PBEsol run on TiCo6Al5 (Cmmm) finished: bulk modulus = 196 GPa
SevenNet-0 (machine-learned potential) run on ordered Hf2.5Zr0.5N (C2) finished: energy of formation = -1.01 eV/atom
PET-MAD-S 1.6 (machine-learned potential) run on Ni3AgCuGa3 (Pmm2), at 4 GPa finished: volume = 12.6 Å³/atom
optB88-vdW run on TaTe2 (Pa-3) finished: density of states within about 0.4 eV of the Fermi level = 1.278 states/eV per atom, energy relative to the octahedral (1T) structure = 365.4 meV/atom